Simulation summary

| compound | space group | system | method | remark | result | experimental value |
|---|---|---|---|---|---|---|
| aluminium nitride | - | As replacing N, charge 0, atom: Al with 3 N at 1.87 to 1.88 Å and 1 As at 2.23 Å, 2.2 Å from the defect | r²SCAN | - | Bader charge of Al (ground state) 2.34 e; change in the Bader charge of Al (from the perfect crystal) -0.06 e | - |
| pair of neutral Ga and Se atoms in vacuum | - | lowest electronic state found | scalar-relativistic r²SCAN | - | highest occupied orbital energy (2 Å apart) -6.47 eV | - |
| gaseous AlI2 | - | name: aluminium diiodide | ωB97M-V//ωB97X-D3(BJ) | not checked against measurements | vertical ionization energy 7.93 eV; vertical electron affinity 2.06 eV; adiabatic electron affinity 2.76 eV; anion vertical detachment energy 3.11 eV | - |
| pair of neutral V and Au atoms in vacuum | - | lowest electronic state found, relative to the separate atoms | scalar-relativistic MP2 | not checked against measurements | interaction energy (0.35 Å apart) 6748.8 eV; interaction energy (0.4 Å apart) 4602.9 eV; interaction energy (0.45 Å apart) 3232.7 eV; interaction energy (0.5 Å apart) 2337.4 eV; interaction energy (0.6 Å apart) 1290.9 eV; interaction energy (0.7 Å apart) 724.7 eV | - |
| m-hafnium dioxide | - | C interstitial defect, charge +3, spin 1/2, about C1 symmetry, nucleus: O with 4 Hf at 2.10 to 2.29 Å, 2.44 Å from the atom with the most spin | HSE | this charge is never the stable one | isotropic ¹⁷O hyperfine coupling a -22.5 MHz; axial ¹⁷O hyperfine coupling b (A∥ = a + 2b) -6.68 MHz; quadrupole coupling eQVzz/h of ¹⁷O -1.26 MHz; field-gradient asymmetry η 0.73; net spin on the atom (in its Voronoi cell) 0.044 electrons; net s spin on the atom (in its PAW sphere) 0.003 electrons | - |
| V-substituted 2H-MoSe<sub>2</sub> (P63/mmc, 2% of Mo replaced, N_V = 3.2×10²⁰ cm⁻³) | - | bulk layered crystal, periodic array of neutral dopants, at the undoped r2SCAN+rVV10 lattice, no spin-orbit coupling | TASK on r²SCAN+rVV10 geometries | not checked against measurements | Fermi level below the valence band edge 0.158 eV; Fermi level below the conduction band edge 1.346 eV | - |
| the gas-phase dissociative electron attachment e⁻ + Ta(NtBu)H → TaH⁻ + NtBu | - | - | r²SCAN-D4//ωB97X-D3(BJ) | not checked against measurements; a ground state's spin is unsure; lacks the spin-orbit correction | thermochemical threshold energy at 0 K 5.33 eV | - |
| zinc-blende ZnSe | F-43m | Ru on Zn's site | r²SCAN | - | Bader charge of the Ru atom (defect charge +2) 0.59 e; Bader charge of the Ru atom (defect charge +1) 0.56 e; Bader charge of the Ru atom (defect charge -1) 0.35 e | - |
| Ga diffusion along the Σ9 (221)[1-10] symmetric tilt grain boundary in fcc Al | - | - | r²SCAN | this method missed its lab check | energy of the substitutional Ga above the most stable state of Ga there 0.00 eV; energy of the pair of substitutional Ga and a vacancy on Al sites above the most stable state of Ga there 0.43 eV; energy of the Ga interstitial or interstitialcy above the most stable state of Ga there 0.53 eV | - |
| anatase TiO2 with 1 Ga for Ti and 1 Cl for O in 16 formula units | - | lowest arrangement found, stress-free, space group P1, the ideal anatase cell's axes a ≤ b | GGA-PBEsol | the same calculation in r2SCAN+rVV10 missed its lab check; the cell is polar, so this may be a frozen ferroelectric's response | soft-mode frequency along a 242 cm-1; soft-mode frequency along b 232 cm-1; soft-mode frequency along c 312 cm-1; soft-mode share of the ionic permittivity along a 0.23; soft-mode share of the ionic permittivity along b 0.46; soft-mode share of the ionic permittivity along c 0.24 | - |
| V_Si near the 4H-SiC/SiO<sub>2</sub> interface, SiO<sub>2</sub> on both polar faces | - | 3.8 Å into the 4H-SiC from interface 2, the C face, (000-1), of 4H-SiC against SiO2, at a site bonded to 4 C | HSE | one site in one model | net spin moment (charge state -3) 1 μB; shortest distance across the vacancy, C-C (charge state -3) 3.31 Å; largest Hirshfeld spin of one atom, on C (charge state -3) 0.56 μB | - |
| wurtzite cadmium(II) selenide | P6<sub>3</sub>mc | C replacing Se | DD-RSH-CAM | - | emission width at 300 K (hole capture at charge -1) 0.39 eV | - |
| clean Cu(111) | - | surface Cu atom (bonded to 9 Cu, and to O of the adsorbate; 0.1 Å above the adsorbate-free surface's top heavy atom; one of 2 alike) beside intact adsorbed hexafluoroacetylacetone (enol), coverage 1.14 per nm² | RPBE ΔSCF on r²SCAN+rVV10 geometries | its lab check passed, but had no case like this | core-level Cu 2p3/2 binding energy (from the Fermi level, calibrated to one measured line) 932.41 eV; core-level Cu 2p3/2 binding-energy shift (relative to the substrate's own line) -0.40 eV | - |
| third transition state in the aqueous cleavage of the Si-O bond of Si(OSiH3)F2-OSiH3 (a cluster model of SiO2) by water (helped by acetic acid) | - | 3 further explicit waters, etchant at 1 mol/L, associative path; at this point: H transfer | ωB97M-V/SMD//B3LYP-D4 | - | Si-O Wiberg bond order (bond to the leaving group) 0.45; intrinsic atomic orbital charge on the central Si 1.96 e; intrinsic atomic orbital charge on the leaving O -0.92 e | - |
| titanium(III) nitride(112) surface | Fm-3m | unreconstructed, vicinal to N-ended (111), second lowest-energy edge termination in PBEsol at midway chemical potentials, whose least coordinated atom is Ti with 3 neighbours, with 1.3 fewer N atoms per period than the crystal and its terraces would have | RPBE on rescaled PBEsol geometries | not checked against measurements | work function 3.8 eV | TiN (Fm-3m): work function 4.5 eV |
| dissociative electron attachment to gas-phase CF<sub>3</sub>CH=CHCF<sub>3</sub> giving F⁻ + CF<sub>3</sub>CHCHCF<sub>2</sub> | - | parent molecule: (E)-1,1,1,4,4,4-hexafluoro-2-butene | CCSD(T)//ωB97X-D3(BJ) | not checked against measurements | thermochemical threshold energy at 0 K 1.53 eV | - |
| TiAlN<sub>2</sub> | I4<sub>1</sub>/amd | Sn hopping between interstitial positions, an ordered alloy | r²SCAN | - | Bader charge of Sn (at the transition state) -0.13 e; magnetic moment of Sn (at the transition state) 0.0 μB; relaxation volume (at the transition state) 36.5 Å³; shortest Sn-N distance (at the transition state) 2.04 Å; shortest Sn-Al distance (at the transition state) 2.24 Å; shortest Sn-Ti distance (at the transition state) 2.51 Å | - |
| bare Co(0001) | - | Cl atom (in BCl; bonded to B) of reacted BCl3 (split into BCl (on Co) and 2 × Cl (on Co)), coverage 1.19 per nm² | RPBE ΔSCF on r²SCAN+rVV10 geometries | its lab check passed, but had no case like this; other products may be lower | core-level Cl 2p3/2 binding energy (from the Fermi level, calibrated to one measured line) 199.09 eV | - |
| unimolecular decomposition of BiCl<sub>2</sub>(g) to BiCl(g) and Cl(g) | - | - | PBE0-D3(BJ)//ωB97X-D3(BJ) | not checked against measurements | bond dissociation energy at 0 K 2.78 eV | - |
| bare C54-TiSi2(001) | - | O atom (bonded to H and C, and to Ti of the surface) of intact adsorbed HCOOH, coverage 0.64 per nm² | RPBE ΔSCF on r²SCAN+rVV10 geometries | its lab check passed, but had no case like this; the thin slab distorts; the surface is metastable, as it has a lower form | core-level O 1s binding energy (from the Fermi level, calibrated to one measured line) 533.86 eV | - |
| amorphous In-Ga-Zn-O (In:Ga:Zn = 1:3:6) | - | Zn atom (bonded to 4 O; 2.85 Å from the defect) at interstitial H (charge +1; as a hydroxyl; nearest metals Ga at 2.4 Å, In at 2.6 Å, In at 2.6 Å, Zn at 2.7 Å and Zn at 2.9 Å) | r²SCAN | such values missed their lab check; a learned potential made the glass | quadrupole coupling C_Q of ⁶⁷Zn -21.0 MHz; field-gradient asymmetry η 0.86 | - |
| amorphous In-Ga-Zn-O (In:Ga:Zn = 2:1:3) | - | Zn atom (bonded to 4 O; 2.11 Å from the defect) at an O vacancy (charge +2; the missing O was bonded to 1 In, 1 Ga and 2 Zn; nearest metals Zn at 2.1 Å, Zn at 2.2 Å, In at 2.4 Å, Ga at 2.5 Å and In at 3.0 Å) | HSE06 on r²SCAN geometries | such values missed their lab check; a learned potential made the glass | quadrupole coupling C_Q of ⁶⁷Zn 22.0 MHz | - |
| gas-phase DEA reaction SnF<sub>3</sub>Cl + e⁻ → SnF<sub>2</sub>Cl⁻ + F | - | - | ωB97M-V//ωB97X-D3(BJ) | not checked against measurements | thermochemical threshold energy at 0 K 0.44 eV | - |
| a-Al<sub>2</sub>O<sub>3</sub> with an OH site density of 7.2 sites/nm² | - | reaction C3H9OSi* + H2 → C3H10OSi + H* at a full inhibitor layer of chlorotrimethylsilane (bound by SiMe3Cl + H* → SiC3H9* + HCl; 2.7 per nm²), 1.11 nm² cell | r²SCAN+rVV10 | one patch of a glass that a learned potential made; the slab has a lower form | H-O distance at the transition state (a bond that the reaction forms) 1.16 Å; H-Al distance at the transition state (a bond that the reaction forms) 1.78 Å; H-H distance at the transition state (a bond that the reaction breaks) 1.11 Å; O-Al distance at the transition state (a bond that the reaction breaks) 1.93 Å; lower bound on the transition state's imaginary frequency 971 cm-1; zero-point correction to the transition-state energy (relative to the separated reactants) 0.15 eV | - |